magnesium chromium sulfide (Mg7CrS8) [I4/mmm, tetragonal], temperature: 300; Boltzmann equation in the hybrid HSE06 (remark: without scattering by spins, k-mesh untested); average lattice thermal conductivity at 300 K (HSE06) 7.9 W/(m K); HSE06 Boltzmann-transport lattice thermal conductivity κl along the poorest-conducting direction at 300 K 7.01 W/(m K); ratio of maximum to minimum directional lattice thermal conductivity at 300 K from the Boltzmann transport equation with HSE06 1.19
hafnium molybdenum oxide (HfMo2O8) [P-3m1, trigonal]; DD-r²SCANH with spin-orbit coupling; calculated E_gap 6.08 eV